Computed values

According to r2SCAN+rVV10, (0001)-oriented wurtzite-type Al0.67Sc0.33N between Ru(0001) electrodes at zero bias (8 cation planes thick, ordered alloy with zigzag chains of the rarer cation, hcp Ru strained to fit the film, abrupt single-domain model, polarized from bottom to top, with one N moved from the film's outermost layer into the electrode at the top interface, one per 83 Å², neutral cell) (remark: not checked against measurements) has a minimum vacancy–scandium separation after structural relaxation of 2.49 Å, a minimum vacancy–ruthenium separation after structural relaxation of 2.38 Å, a minimum vacancy–nitrogen separation after structural relaxation of 2.99 Å, a minimum vacancy–aluminum separation after structural relaxation of 2.09 Å and a relaxed distance from the displaced N to its nearest Ru neighbor of 1.91 Å.